DFT results

scalar-relativistic PBE0 run on isolated neutral Li–Cu atom pair, lowest electronic state found, head-on collision, by centre-of-mass energy (remark: not checked against measurements) finished: apsis of the collision at 1000 eV = 0.2633 angstrom, apsis of the collision at 3000 eV = 0.1554 angstrom
optB88-vdW//r2SCAN+rVV10 run on a-InGaZnO4 slab with 6.9 surface OH per nm², inhibitor layer of butanethiol (bound by BuSH + OH* → C4H9S* + H2O), 1.16 nm² cell (remark: r2SCAN+rVV10 missed its lab check on layers' densities and losses; one patch of a glass that a learned potential made; the slab has a lower form) finished: θ_sat, until sites run out or further molecules gain over 1.0 eV less than the first = 6.0 molecules per nm²
r2SCAN+rVV10 run on zinc blende Al0.75Sc0.25N with Hf on 6.25% of the cation sites and compensating vacancies on 2.08% of the cation sites, stress-free, one quasi-random Al32Sc12Hf3N48 cell finished: average Bader charge per Al atom = 2.48 e, average Bader charge per Sc atom = 1.86 e, average Bader charge per Hf atom = 2.27 e, average Bader charge per N atom = -2.26 e
HSE06 on r2SCAN geometries run on amorphous In-Ga-Zn oxide (In:Ga:Zn = 3:1:2), O atom (bonded to 3 In and 1 Zn; to 2 In and 1 Zn without the defect; 2.83 Å from the defect) at interstitial H (charge +1; as a hydroxyl; nearest metals Zn at 2.2 Å, Ga at 2.5 Å, Ga at 2.8 Å, Zn at 2.8 Å and In at 3.0 Å) (remark: such values missed their lab check; a learned potential made the glass) finished: ¹⁷O quadrupole coupling C_Q (eQV_zz/h) = -3.37 MHz